HfZr3Mn4Rh4Ge4 (P-43m)
functional: SevenNet-l3i5 (machine-learned potential)
mean atomic volume: 14.9 Å3/atom

Bi2LuO8Y (#5)
functional: PBEsol
ΔEf: -2.07 eV atom⁻¹

AlO6Sc2Y (#146), Cu_i[0], 40-atom cell
functional: WC
remark: doubtful: the run may have ended in a false, metastable or unconverged electronic or spin state
total spin moment per cell: 0.001 μ_B
max. atomic spin moment ms: 0.000 μ_B

AgSSe2Ta (#36)
functional: LDA
remark: doubtful: the gap is so narrow that the bands may be crossed or inverted
calculated Eg: 0.06 eV

Al2IrLa (#160), (11-20) surface, 10.9 Å film
functional: vdW-DF
remark: doubtful: it includes the strain energy of another functional's geometry
specific surface energy: 1.24 J/m2

AgS2Y, (001)-cut slab, about 12 Å thick (on the ordered crystal's own axes)
functional: LDA
electron affinity χ: 3.95 eV

MgCd5S2Se4 (R3), P substituting for Se (next to 3 Cd and 1 Mg), 1 in 8
functional: r²SCAN+D3(BJ)
calculated largest energy gap near the Fermi level: 0.737 eV
calculated HOMO-LUMO gap: 0.245 eV

As4Cd2GeSn (#121), Cu_i[0], 32-atom cell
functional: PBEsol
density of states within about 0.4 eV of the Fermi energy: 0.155 states/eV per atom

Au2Ba (#141), (110) surface, 4.7 Å film
functional: HSE06
remark: doubtful: the k-mesh, or the interpolation on it, may be too coarse
density of states within about 0.2 eV of the Fermi energy: 0.215 states/eV per atom

AuPdSc2 (#123), (110) surface, 7.0 Å film
functional: r2SCAN
density of states within about 0.2 eV of the Fermi energy: 0.699 states/eV per atom

Sr2FeO3F (I4mm), neutral F vacancy, 28-atom cell, from the pure elements
functional: HSE06
formation enthalpy: 6.03 eV

Y2Ni3 (Cmce), (110) surface, 6.6 Å film
functional: HSE06
calculated Eg: 0.00 eV

BiHO6Se2 (#9), 2D form, 1 layer
functional: rVV10
average electron effective mass: 1.50 m_e

rhombohedral perovskite CrLaO3, Co_Cr, 1 in 8
functional: PBEsol
total spin moment per cell: 3 μ_B
max. atomic spin moment ms: 2.518 μ_B

Pb3S2Se (#15), (010) surface, 6.3 Å film
functional: r2SCAN
average nearest-neighbor distance ⟨dNN⟩: 2.927 Å
separation of the film's two opposite outermost atomic planes: 4.236 Å
minimum distance between any two atoms: 2.903 Å

YCuSi (P4/nmm), In substituting for Si, 1 in 8
functional: r2SCAN
substitution energy: 0.96 eV